| Formula | Symmetry | System | Method | Remark | Result |
|---|---|---|---|---|---|
| Sc₂PdPt₈Bi | I4/mmm | dopants far apart | HSE06 hybrid DFT | doubtful: it includes the strain energy of another functional's geometry | interaction energy of the pair (negative for attraction) -0.040 eV |
| LaBiTe | Pnma | neutral Bi on the Te site, 24-atom cell, μi = μi(pure element) | SOGGA | doubtful: it includes the strain energy of another functional's geometry | defect formation energy 1.47 eV |
| Pb2Sn2S3Te | P-1 | - | HSE06 hybrid DFT | - | theoretical smallest direct gap 0.351 eV |
| MgHfZrIn | Pmmm | - | r²SCAN+SOC | doubtful: it includes the strain energy of another functional's geometry | energy of mixing from MgZr2In and MgHf2In in the P4/mmm structure -3.602 meV/atom |
| MgCd2ZnTe4 | R3m | P substituting for Te (next to 1 Cd and 3 Zn), 1 in 16 | HSE06 hybrid DFT | - | theoretical gap between filled and empty levels 0.000 eV |
| La₃Pd₄Zn₄ | C2/m | Li dopant on a Pd site (next to 3 La and 6 Zn), substituted fraction x = 1/12 | r2SCAN meta-GGA | - | density of states within about 0.4 eV of the Fermi level 0.541 states/eV per atom |
| Zn₅HgSe₄Te₂ | P31m | - | r2SCAN meta-GGA | - | energy of formation -0.64 eV per atom |
| Nb₆Mo₅Pt | Immm | (001) face, thickness t = 20.3 Å | HSE06 hybrid DFT | - | work function 4.63 eV |
| Pt₃Cu₄ | R3 | - | DFT (PBEsol) | - | lattice constant a 6.988 Å; lattice constant c 6.520 Å; density 15.17 g/cm³; mean distance to the nearest neighbour 2.601 Å; mean distance from Pt to its 12 nearest neighbours 2.655 Å |
| lacunar spinel Ti₄GaS₈ | - | - | r2SCAN meta-GGA | - | lattice constant a 9.969 Å; density 3.471 g/cm³; mean distance to the nearest neighbour 2.342 Å; shortest distance between two atoms 2.286 Å |
| PdRhSe3 | R-3 | (10-10) surface, 3.7 Å film | optB88-vdW | - | electron affinity 4.94 eV |
| Co₂SnGe | P2₁/c | (001) face, thickness t = 13.4 Å | DFT (PBEsol) | - | mean distance to the nearest neighbour 2.369 Å; distance between the film's outermost nuclei 13.25 Å; shortest distance between two atoms 2.290 Å |
| ZrTeS4 | P2/m | sheet, 2 layers | HSE06+D3 | - | theoretical band gap 1.70 eV |
| LiIrBi₂O₆ | R3 | Si dopant on a Bi site (site 2 of 2), substituted fraction x = 1/6 | r²SCAN+SOC | - | density of states within about 0.4 eV of the Fermi level 0.348 states/eV per atom |
| Ca₂RhPd | Fm-3m | neutral Ca on the Pd site, 32-atom supercell | DFT (PBEsol) | - | density of states within about 0.4 eV of the Fermi level 0.405 states/eV per atom |
| HfGa₂ | Cmmm | neutral Hf vacancy, supercell of 36 atoms, under hafnium-rich conditions | MACE-MPA-0 (machine-learned potential) | - | defect formation energy 2.04 eV |